Calculated properties

compound  symmetry  system  functional  remark  CBM depth below vacuum [eV]
Li2ZrF6  P-31m  (10-11) surface, 12.6 Å film  DFT (LDA)  -  3.59
Mg4VO5  I4/m  (001) surface, 8.5 Å film  r2SCAN+D3(BJ)-ATM  not the ground state  1.39
(010) IrAsTe surface  No. 29  12.3 Å film  HISS+SOC  -  4.15
(010) Sc2S2Te surface  No. 71  10.1 Å film  HISS  -  3.75
(010) RhSbO4 surface  No. 14  9.2 Å film  DFT-HSE06  -  5.33
(11-20) KAgF6 surface  No. 166  7.7 Å film  DFT-PBEsol  -  8.07
(100) K2CuNbSe4 surface  No. 70  5.7 Å film  HISS  -  3.09
CrAsTe  Pca21  (100) surface, 12.6 Å film  TPSS  -  4.65
Pt3Se4Te2  No. 8  two-dimensional (2D) nanosheet, 2 layers  vdW-DF3-opt2  doubtful  4.43
BaTeO4  P21/c  (001) surface, 6.8 Å film  LAK  -  2.25
(11-20) MgZn3SSe3 surface  No. 156  7.9 Å film  DFT-PBEsol  -  3.63
SnZnSe2  No. 186  two-dimensional (2D) nanosheet, 3 layers  DFT (LDA)  doubtful  6.24
(100) Rb2PdSe2 surface  No. 71  7.6 Å film  TASK  -  1.77
(110) Ba2CaSeO6 surface  No. 225  8.7 Å film  DFT-r2SCAN  -  2.95
(100) Hg2SnSiAs4 surface  No. 82  9.0 Å film  DFT-HSE06  -  4.13
KPb2C2O6F  No. 194  two-dimensional (2D) nanosheet, 2 layers  DFT (LDA)  -  2.53
Sr2HfS4  Pbam  (100) surface, 18.2 Å film  DFT-HSE06  -  3.27
ScBiSb2Se6  -  two-dimensional (2D) nanosheet  r2SCAN+rVV10  doubtful  4.45
(11-20) MgHg3S3Se surface  No. 160  6.3 Å film  DFT-r2SCAN  -  4.30
(110) half-Heusler NbCoGe surface  -  14.0 Å film  r2SCAN+rVV10  -  4.25
NaCaP  F-43m  (110) surface, 9.5 Å film  DFT-r2SCAN  -  2.27
(010) In4NP2As surface  No. 8  4.0 Å film  DFT-HSE06  -  3.46
(010) zinc molybdate surface  No. 14  10.2 Å film  HLE17  -  5.65
SnZnS2  Cm  sheet, 3 layers  rev-vdW-DF2  doubtful  4.45